Formula  Space group  Method  Remark  Net magnetic moment [μB/atom]
anhydrite (CaSO4)  -  r2SCAN meta-GGA  -  0.00
triclinic Cu9Si12CO32F6  P-1  r2SCAN+U+rVV10  the magnetic order is undecided  0.15
Ta2PtSn3  P2/m  r2SCAN meta-GGA  -  0.00
tetragonal Zn3Sn3P4  P-42_1m  r2SCAN+rVV10  -  0.00
monoclinic CuInXeBr4  P2/c  r2SCAN+rVV10  -  0.00
tetragonal Bi2Mn2O3S2  I-4m2  r2SCAN+rVV10  -  0.00
CuCdSi3As5  P63/mmc  r2SCAN+rVV10  -  0.00
rhombohedral V3MoO6  R3  r2SCAN+U  -  0.00